First-principles data

* LiZn [Pm-3m]: GGA-PBEsol D_calc 4.291 g/cm^3, mean distance to the closest neighbouring atom 2.629 angstrom, lattice constant a 3.036 angstrom, Li-site bond length averaged over the 12 nearest neighbours 2.765 angstrom
* monoclinic FePdAs2Se2 [No. 4], P = 10 GPa: PET-OMAD-S (machine-learned potential) atomic volume 15.6 A^3/atom
* rhombohedral RuNiSi4 [No. 166]: MACE-MPA-0 (machine-learned potential) min. optical phonon freq. at Γ (imag. as negative) 49.24 cm⁻¹
* NbHf3O8 [P2/m], +3% uniaxial strain along [010]: GGA-PBE atomic volume 12.7 A^3/atom
* 2H delafossite CuAlO2, under uniaxial strain of -4.5% in the [0001] direction: GGA-PBEsol strain energy 36.17 meV atom⁻¹
* tetragonal Ca5OTe4 [No. 139]: GGA-PBEsol average electron effective mass 0.44 m₀
* AuGa3 [Pm-3n], at 10 GPa: vdW-DF-cx calculated E_gap 0.00 eV
* cubic ReO3, under uniaxial strain of -1% in the [001] direction: r2SCAN meta-GGA min. optical phonon freq. at Γ (imag. as negative) 339.2 cm⁻¹